Task: estimate the G₀W₀@r2SCAN (with r2SCAN's spin-orbit coupling added) result for rhombohedral BiInP₂S₆ (R3).
Answer: calculated least direct gap by G0W0 with spin-orbit coupling 2.29 eV and calculated excess of the least direct gap over the band gap by G0W0 with spin-orbit coupling 0.07 eV

Task: estimate the r2SCAN+rVV10 result for BiSnSe3 (P21/m).
Answer: formation energy -0.38 eV per atom

Task: estimate the PBEsol+U, on the structure from r2SCAN+rVV10 result for rhombohedral SrPa₂B₂O₈ (R3̄m).
Answer: electronic permittivity 5.46

Q: What does Boltzmann equation in PET-MAD, on a structure that the potential relaxed and DFT didn't give for tetragonal ordered MgTe₀.₅Se₀.₅ (P4̄m2) (temperature: 300)?
A: The share of the lattice thermal conductivity that is tunnelling between modes at 300 K by the Boltzmann equation in a learned potential is 0.34 %, the share of the heat-carrying phonons' scattering that is by four-phonon collisions at 300 K by the Boltzmann equation in a learned potential is 14.8 %, the free path beyond which half of the heat is carried at 300 K by the Boltzmann equation in a learned potential is 101.8 nm, the lattice thermal conductivity along a at 300 K by the Boltzmann equation in a learned potential is 15.07 W/(m K), the lattice thermal conductivity along b at 300 K by the Boltzmann equation in a learned potential is 15.07 W/(m K) and the lattice thermal conductivity along c at 300 K by the Boltzmann equation in a learned potential is 13.37 W/(m K).

Q: What does r2SCAN give for Ag2Ge2Sb2Se5S (Pc)?
A: The volume is 25.4 Å³ per atom.

Q: What does r2SCAN give for tetragonal intermetallic NiCu₃Zn₂ (P4/mmm)?
A: The bulk modulus is 154 GPa.

Q: What does r2SCAN give for BaB4O7 (Pnma)?
A: The volume is 8.9 Å³ per atom.

Task: estimate the r2SCAN result for rhombohedral aluminum germanide (Al₆Ge₅) (R3̄c).
Answer: volume 20.1 Å³ per atom